SrGa2SnO6 (R-3, rhombohedral)
functional: r2SCAN
pressure coefficient of the band gap dE_g/dP: 53.3 meV/GPa
calculated V(dE_g/dV): -5.76 eV
calculated a_V (lowest direct gap): -5.46 eV
bulk modulus B: 108 GPa

CaZn2(OH)6·2H2O (P21/c)
functional: r2SCAN
pressure coefficient of the band gap dE_g/dP: 59.7 meV/GPa
calculated V(dE_g/dV): -2.00 eV
calculated a_V (lowest direct gap): -2.00 eV
bulk modulus B: 33.5 GPa

C19H17N (P21)
functional: r2SCAN+rVV10
pressure coefficient of the band gap dE_g/dP: -18.9 meV/GPa
calculated V(dE_g/dV): 0.18 eV
calculated a_V (lowest direct gap): 0.14 eV
bulk modulus B: 9.4 GPa

Ca2CrF6 (P42/mnm, tetragonal)
functional: r2SCAN+U
pressure coefficient of the band gap dE_g/dP: -4.3 meV/GPa
calculated V(dE_g/dV): 0.34 eV
calculated a_V (lowest direct gap): 0.34 eV
volume scaling exponent of the magnetic moment: 0.01
bulk modulus B: 79.4 GPa

ZnScInTe3 (Cmcm, orthorhombic)
functional: r2SCAN+rVV10
pressure coefficient of the band gap dE_g/dP: -119 meV/GPa
calculated V(dE_g/dV): 3.48 eV
calculated a_V (lowest direct gap): 2.41 eV
bulk modulus B: 29.2 GPa

BaCa(HPO4)2 (P21/c, monoclinic)
functional: r2SCAN
pressure coefficient of the band gap dE_g/dP: 100 meV/GPa
calculated V(dE_g/dV): -6.28 eV
calculated a_V (lowest direct gap): -6.28 eV
bulk modulus B: 62.6 GPa

La2SF4 (P42/mnm, tetragonal)
functional: r2SCAN
pressure coefficient of the band gap dE_g/dP: 49.3 meV/GPa
calculated V(dE_g/dV): -4.95 eV
calculated a_V (lowest direct gap): -4.95 eV
bulk modulus B: 100 GPa

PdNb2O6 (C2/c, monoclinic)
functional: r2SCAN
pressure coefficient of the band gap dE_g/dP: 10.1 meV/GPa
calculated V(dE_g/dV): -1.21 eV
calculated a_V (lowest direct gap): -2.84 eV
bulk modulus B: 120 GPa